DFT results

With optB88-vdW//rev-vdW-DF2, we obtain for OH adsorbed on Rh(111) precovered with 7.0 Cl per nm² (1.01 nm² cell) (remark: the same calculation in rev-vdW-DF2 missed its lab check on clean surfaces) a reaction energy of formation from gaseous H2O and gaseous H2 of 0.53 eV and a coverage-induced change in adsorption energy from the clean surface (positive if weaker) of 0.58 eV. With LC-ωPBE-D3(BJ)/SMD//B3LYP-D4, we obtain for the aqueous cleavage of the Ge-O bond of Ge(OH)3-OSiH3 (a cluster model of SiGe's oxide) by two HF (3 further explicit waters, etchant at 1 mol/L, its parts already together, associative path) (remark: this method missed its lab check) a Gibbs energy change ΔG for forming the prereaction complex from the separated reactants at 25 °C of 31.7 kJ mol⁻¹, a Gibbs free energy of the first transition state (Ge-F bond formation and H transfer) relative to the separated reactants at 25 °C of 44.1 kJ mol⁻¹, a Gibbs free energy at 25 °C of adduct intermediate Int1 referenced to the infinitely separated reactants of 25.3 kJ mol⁻¹, a ΔG(TS2, 2 H transfers) vs. separated reactants at 25 °C of 27.7 kJ mol⁻¹, a Gibbs energy ΔG of the 2nd intermediate (addition complex) relative to the infinitely separated reactants at 25 °C of 9.6 kJ mol⁻¹ and a G(TS3) − ΣG(isolated reactants) for Ge–F bond making with H transfer at 25 °C of 51.9 kJ mol⁻¹. Calculations on 180° domain wall on (010) in ferroelectric orthorhombic Pca2_1 Hf0.5Zr0.5O2 with W substituted for Hf at the wall (with the tetragonal pattern reversed and the polar layers in register, which is locally Pbca, cations ordered in planes that alternate along c, charge +2, defect at (0, 0, 0) of the non-polar parent's cell, one defect per 53 Å² of wall) with r2SCAN+rVV10 (remark: not checked against measurements; uncorrected for its images' field, which can attract the wall) yield a defect binding energy at the domain wall, where positive values favour binding of -0.010 eV and an absolute difference in defect energy between the two domains of 0.000 eV. Calculations on the Li + Tc system (two neutral atoms in free space) (lowest electronic state found, spin-unrestricted) with scalar-relativistic r2SCAN yield a difference between the numbers of majority- and minority-spin electrons at 1.5 Å of 4, a difference between the numbers of majority- and minority-spin electrons at 1.6 Å of 4, a difference between the numbers of majority- and minority-spin electrons at 1.8 Å of 4, a difference between the numbers of majority- and minority-spin electrons at 2 Å of 4 and a difference between the numbers of majority- and minority-spin electrons at 2.2 Å of 4.